crystal & space group & system & theory & remark & result \\
\hline
monoclinic hafnium oxide & P2₁/c & Y(Hf)–F(O), minimum-energy configuration at every charge state & HSEsol & the supercell may bias an open shell's anisotropy; not checked against measurements & lowest principal elastic dipole moment at charge -1 and EF = Ev (positive sign: defect expands the lattice) 8.4 eV; P2 (principal elastic dipole components ordered P1 ≤ P2 ≤ P3, positive = expansive), q = -1, EF = E_VBM 10.3 eV; maximum principal elastic dipole, charge -1, EF − E_VBM = 0 (positive for expansion) 15.8 eV \\
alpha-quartz silica & P3₂21 & Vac(Si)–Ge(Si), minimum-energy configuration at every charge state & r2SCAN & depends on the cell's size; not checked against measurements & lowest eigenvalue of the elastic dipole tensor in charge state 0 (positive for lattice expansion) -19.5 eV; middle principal value of the elastic dipole tensor Pij at q = 0 (positive = expands the crystal) 4.3 eV; elastic dipole tensor, max. principal value (q = 0, > 0 for expansion) 10.3 eV \\